We ran vdW-DF3-opt1 on Ru5PdGa6 (space group No. 71) and found that its electronic density of states near the Fermi level (within about 0.4 eV) is 0.671 states/eV per atom. We ran GGA-PBEsol on Zr2Co2Al (space group P4/mbm) and found that its bulk modulus K is 154 GPa. When Ge substituting for As in InB2P2As (space group P3m1) (1 in 4) is calculated with optB88-vdW (remark: doubtful: it includes the strain energy of another functional's geometry), the substitutional energy is -0.07 eV. We ran PET-OMat-S (machine-learned potential) on a neutral Te vacancy (site 2 of 5) in Pd4Te5S3 (space group P3m1) (36-atom cell, from the pure elements) (remark: doubtful: it includes the strain energy of another functional's geometry) and found that its formation energy E_f is 0.73 eV. We ran GGA-PBEsol on a neutral vacant cerium site in CeNiGa6 (space group No. 123) (supercell size: 32 atoms) and found that its mean outward relaxation of the nearest neighbours around the defect is -0.031 angstrom and its largest atomic shift in the host crystal is 0.161 angstrom. We ran AM05 on a (0001)-cut slab of Mn2Bi3 (with a thickness of about 9 Å) and found that its magnetic moment per atom is 1.30 μB/atom. When a (1 0 1)-oriented surface of Sc4Rh5In (space group No. 123) (d_slab = 12.6 Å) is calculated with HSE (remark: doubtful: it includes the strain energy of another functional's geometry), the surface energy is 2.19 J m-2. When rhombohedral BaCN2 is calculated with HSE, the computed largest energy gap near the Fermi level is 3.290 eV and the computed energy of the lowest unoccupied state relative to the highest occupied state is 3.290 eV. When a tin atom occupying an indium lattice site in InPO4 (space group No. 141) (1 of 6 replaced) is calculated with r²SCAN, the substitutional energy is 2.14 eV. When Ga5BN6 (space group No. 189) is calculated with rev-vdW-DF2 (remark: doubtful: the cell and its end members may not have kept one structure), the ΔE_mix vs. P-6m2 BN and P-6m2 GaN is 116.9 meV atom⁻¹. When a neutral vacant copper site in TaIr2Cu (space group No. 123) (supercell size: 32 atoms) is calculated with HISS, the electronic density of states near the Fermi level (within about 0.4 eV) is 0.148 states/eV per atom. When a (0 0 1)-oriented surface of KHSe3 (space group No. 2) (d_slab = 12.6 Å) is calculated with HSEsol, the ionisation energy is 5.40 eV. We ran PBEsol+DMFT on the (11-20) surface of Co4ZnGa3 (space group R-3m) (4.0 Å film) and found that its computed band-gap energy is 0.00 eV. When a neutral Ba vacancy (8-fold site) in Ba3GaO5 (space group I4/mcm) (36-atom cell, from the pure elements) is calculated with MACE-MPA-0 (machine-learned potential), the formation energy E_f is 7.88 eV. When a selenium atom occupying an arsenic lattice site (site 2 of 2) in Ga7PAs2Sb4 (space group No. 8) (1 of 6 replaced) is calculated with r²SCAN (remark: doubtful), the substitutional energy is 0.14 eV. We ran GGA-PBEsol on a neutral Mg vacancy in MgTiPt6 (space group P4/mmm) (32-atom cell) and found that its electronic density of states near the Fermi level (within about 0.4 eV) is 0.659 states/eV per atom. We ran PET-MAD-S 1.6 (machine-learned potential) on Li2RaGeTe2Se2 (space group No. 42) and found that its volume per atom is 30.5 Å³ per atom. We ran r²SCAN on PtAu3B4 (space group No. 21) and found that its mean interatomic distance between gold and its 4 nearest neighbouring atoms is 2.260 angstrom. When a lanthanum atom occupying a strontium lattice site in BaSrS2O8 (space group No. 164) (25% La doping) is calculated with RS-DDH, the computed largest energy gap near the Fermi level is 6.182 eV, the computed energy of the lowest unoccupied state relative to the highest occupied state is 2.371 eV, the net spin magnetization integrated over the cell is 1 μ_B and the maximum site-projected spin moment is 0.335 μ_B. We ran PET-OMat-S (machine-learned potential) on Sc3Pt2Al (space group Immm) and found that its lowest q = 0 optical phonon frequency ν_opt (minus sign if imaginary) is 53.25 cm^-1. When Hf3ZrBi2P2 (space group No. 156) is calculated with GGA-PBEsol, the formation enthalpy is -0.93 eV per atom. We ran r²SCAN on a (100)-cut slab of RuRh8 (approximately 8 Å thick, {110} in cubic notation, with cobalt replacing the outermost rhodium) and found that its spin polarization near the Fermi level is -16.17 % and its maximum site-projected spin moment is 2.204 μ_B. We ran HSE on a palladium atom occupying a ruthenium lattice site in Ti2TaRu4Al (space group No. 123) (1 of 16 replaced) and found that its substitutional energy is 1.48 eV. We ran GGA-PBEsol on Rh substituting for Co in HfIrCoIn (space group F-43m) (1 in 8) and found that its electronic density of states near the Fermi level (within about 0.4 eV) is 0.467 states/eV per atom, its spin polarization near the Fermi level is 19.10 %, its net spin magnetization integrated over the cell is 7.975 μ_B and its maximum site-projected spin moment is 1.157 μ_B. We ran GGA-PBEsol on neutral antimony on the aluminum site (next to 2 As and 2 Sb) in InAl3As3Sb (space group No. 1) (relative to the pure elements, supercell of 32 atoms) and found that its formation energy E_f is 2.12 eV. We ran EAM (force field) on the (010) surface of Co4Pt3Ni (space group Immm) (3.7 Å film) and found that its surface energy is 2.59 J m-2. When a neutral vacant nitrogen site in δ-TaNO (supercell size: 30 atoms) is calculated with r²SCAN, the mean outward relaxation of the nearest neighbours around the defect is 0.055 angstrom and the largest atomic shift in the host crystal is 0.145 angstrom. When CdZn3SnO6 (space group No. 160) is calculated with ωB97X, the computed largest energy gap near the Fermi level is 5.957 eV and the computed energy of the lowest unoccupied state relative to the highest occupied state is 5.957 eV. When Mo substituting for Cu in stannite Cu2HgSiTe4 (space group I-42m) (1 in 8) is calculated with HSE (remark: doubtful), the substitutional energy is 3.35 eV. When a neutral K vacancy in KBaSb (space group P31m) (27-atom cell) is calculated with DD-r2SCANH (remark: doubtful), the net spin magnetization integrated over the cell is 1 μ_B. When an indium atom occupying a tin lattice site (site 5 of 5) in ordered Sn0.3125Ge0.6875 (space group No. 6) (1 of 10 replaced) is calculated with HSE, the computed energy of the lowest unoccupied state relative to the highest occupied state is 0.000 eV. We ran SevenNet-0+D3(BJ) (machine-learned potential) on HfSn4Se10 (space group No. 164) (remark: doubtful: it relaxed to a cell whose proportions differ from the given one's by over 8%) and found that its Hill shear modulus is 15.11 GPa, its Hill Young's modulus EH is 39.91 GPa, its elastic stiffness c11 is 88.97 GPa, its elastic stiffness c12 is 36.92 GPa, its elastic stiffness c13 is 20.27 GPa and its elastic stiffness c33 is 37.94 GPa.